## α-quartz SiO2, interstitial platinum (Pt_i), total magnetic moment 0 μB for q = 0 and 1 μB for q = -1
DD-r²SCAN results
remark: one charge is never the lowest (negative U); such values missed their lab check
vertical photoionisation energy for electron release from charge state -1: 4.49 eV
photon energy of vertical emission on hole capture at charge -1, if radiative: 6.09 eV
vertical valence-band-to-defect transition energy, initial charge 0: 10.58 eV